Calculated properties

ZnCdGe<sub>2</sub>O<sub>6</sub> [R3], at p = 10 GPa
functional: DFT (PBEsol)
calculated smallest direct gap: 2.458 eV

ZrTiSiGe [Pmmm]
functional: DFT (PBEsol)
calculated band gap: 0.00 eV

Tl<sub>2</sub>FBr [P4/mmm]
functional: DFT (PBEsol)
calculated smallest direct gap: 1.161 eV

AuTlSeTe [P3m1], at p = 2 GPa
functional: DFT (PBE)
remark: doubtful
density of states within about 0.2 eV of the Fermi level: 0.337 states/eV per atom

SrMgS<sub>2</sub> [P4/mmm]
functional: AM05
elastic constant C13: 24.05 GPa
elastic constant C33: 129.1 GPa
elastic constant C44: 30.80 GPa
Poisson's ratio (Hill average): 0.233
longitudinal speed of sound in a polycrystal: 5.858 km/s
transverse speed of sound in a polycrystal: 3.457 km/s

AuAg<sub>2</sub>Sn<sub>3</sub> [Fmm2]
functional: DFT (PBE)
energy of formation: 0.05 eV per atom

TaWN<sub>2</sub> [Pmm2], (001) biaxial strain, ε = -0.75%
functional: r2SCAN meta-GGA
volume: 10.4 Å³ per atom

ordered CdSe<sub>0.5</sub>Te<sub>0.5</sub> [P4/nmm], P4/nmm symmetry prior to optimization
functional: r²SCAN+rVV10
volume: 25.4 Å³ per atom